Simulation summary

formula  case  method  remark  log10 of net reaction events per site per second at 150 °C, disregarding competing reactions  log10 of net reaction events per site per second at 250 °C, disregarding competing reactions  log10 of net reaction events per site per second at 350 °C, disregarding competing reactions
amorphous HfO$_{2}$ film surface with an areal OH density of 6.7/nm²  reaction O-[C2H6ClSi]* + Hf(NMe2)4 → O-Hf(NMe2)3* + [C2H6ClSi]NMe2 (Hf(NMe2)4 = tetrakis(dimethylamido)hafnium) at a full inhibitor layer of dichlorodimethylsilane (bound by SiMe2Cl2 + H* → SiC2H6Cl* + HCl; 3.3 per nm²), less one molecule per cell,, 1.19 nm² cell, gas at 10 Pa  transition-state theory on optB88-vdW//r2SCAN+rVV10  not checked against measurements; an unconfirmed saddle; one patch of a glass that a learned potential made; with estimated vibrations  -16.1  -14.3  -13.0